Simulation summary

## B4CaRe [Cmmm, No. 65]
r2SCAN results
elongation of the equilibrium shape: 1.07
flatness of the equilibrium shape: 1.066
share of the equilibrium shape on its main form of face: 45 %
mean surface energy of the equilibrium shape: 2.25 J/m²
formation energy of a 5 nm particle: -0.254 eV per atom
sphericity of the equilibrium shape: 0.94

## GdIrMg2 [Cmcm, No. 63]
r2SCAN results
density: 7.64 g/cm³
energy above competing phases: 20 meV/atom
cohesive energy: 4.13 eV/atom
states at Fermi level: 0.54 per eV per atom

## Ga4Sm3 [Immm, No. 71]
r2SCAN results
remark: 4f moments left out; the magnetic order is undecided
net moment: 0.11 μB/atom

## MgS2Zn [P-4m2, No. 115], (1 0 0) surface
r2SCAN+rVV10 results
surface energy: 0.72 J/m2

## Br40CdHg7Tl24 [I-4m2, No. 119]
HSEsol results
theoretical band gap: 2.69 eV

## As4Ga4HgS [Cm, No. 8], (1 1 -4) surface
r2SCAN+rVV10 results
semilocal ionisation energy: 5.25 eV
semilocal electron affinity: 4.35 eV

## Hf2N3Zr2 [C2/m, No. 12], (3 1 -1) surface, sites: 2
RPA, on RPBE's structures results
adsorption energy of CO in the RPA: -3.29 eV

## chalcopyrite MgP2Sn
r2SCAN+rVV10 results
density: 3.43 g/cm³
energy above competing phases: -4 meV/atom
cohesive energy: 3.50 eV/atom

## NbBrCl4 [P-1]
HSE06 results
theoretical band gap: 2.91 eV

## GeIn4Se4 [Pa-3, No. 205]
HSE06 results
volume: 28.6 Å³/atom

## Hf5Sb3 [P63/mcm, No. 193], (21-30) surface
r2SCAN results
work function: 4.20 eV

## CaCo2Ga3 [Cmcm], (100) surface
r2SCAN results
remark: on the CaGa side of (100), N next to Ca, H to Ga
energy of NH3's fragments side by side in r2SCAN: -1.46 eV